HSE06 ΔSCF on r2SCAN+rVV10 geometries predicts that a surface Hf atom (bonded to 6 O, and to O of the adsorbate; 1.0 Å below the adsorbate-free surface's top heavy atom) beside reacted acetylacetone (enol) (split into C5H7O2 (on Hf) and H (on O)) on hydroxylated m-HfO2(001) at a bridging OH coverage of 7.6 nm⁻² (at a coverage of 0.95/nm²) (remark: its lab check passed, but had no case like this; its calibration, in a metal, may not carry over; other products may be lower; less sure for a transition metal in a compound) has a core-level Hf 4f7/2 binding energy (from the vacuum level of the adsorbate-free surface, calibrated to one measured line) of 21.76 eV.